Calculated properties

Within r²SCAN, interstitial O next to a vacancy of Al in Al3Ti (I4/mmm) (vacancy on the 2b Al site, in a hole beside the vacant site, D022 structure) (remark: not checked against measurements) is found to have a formation energy above that of the most favorable O site, at the Al-rich extreme where the formation energy of a native defect falls to zero of 1.86 eV, a formation energy above that of the most favorable O site, at the Ti-rich extreme where the formation energy of a native defect falls to zero of 0.68 eV and a defect formation energy relative to the lowest-energy O site, with chemical potentials halfway between their extremes of 1.01 eV.
Within GGA-PBEsol, off-center O on Pd's site in Pd2Al3 (P-3m1) (remark: not checked against measurements; a lower pair with a displaced host atom isn't counted) is found to have a formation energy above that of the most favorable O site, at the Pd-rich extreme where the formation energy of a native defect falls to zero of 0.41 eV.
Within RPBE, off-center O_Pt in diplatinum silicide (I4/mmm) (remark: not checked against measurements) is found to have a formation energy above that of the most favorable O site, at the Pt-rich extreme where the formation energy of a native defect falls to zero of 0.06 eV.
Within RPBE, an oxygen interstitial next to a vacant silicon site in calcium disilicide (R-3m) (6c-site Si vacancy, first neighbor Si at 2.38 Å) (remark: not checked against measurements) is found to have a formation energy above that of the most favorable O site, at the Ca-rich extreme where the formation energy of a native defect falls to zero of 0.10 eV, a formation energy above that of the most favorable O site, at the Si-rich extreme where the formation energy of a native defect falls to zero of 1.23 eV and a defect formation energy relative to the lowest-energy O site, with chemical potentials halfway between their extremes of 0.67 eV.